## vitreous LaAlO3, reaction Al-O + H2 → Al-H + H-O of one molecule with one Al-O bond, before adsorption, representative 1.81 Å Al–O bond, attacked Al with 5 O neighbours, leaving O with 2 Al + 1 La neighbours at 114°, 125° to the bond
r2SCAN+rVV10 results
remark: a learned potential made the glass
net atomic charge on the attacked Al (Bader): 2.50 e
Bader charge of the leaving oxygen: -1.62 e

## vitreous Al3O3N, reaction Al-N + HCl → Al-Cl + H-N of one molecule with one Al-N bond, at one 1.87 Å bond picked for a low transition state, with the attacked Al bonded to 2 O and 2 N, and the leaving N to 4 Al at angles of 82°, 110° and 156° to the bond, in the product
r2SCAN+rVV10 results
remark: a learned potential made the glass; other bonds change too; the molecule falls apart with no barrier
net atomic charge on the attacked Al (Bader): 2.44 e
Bader charge of the leaving nitrogen: -2.09 e
net Bader charge on the reacting molecule's Cl: -0.84 e
partial charge (Bader) on the transferred H: 0.46 e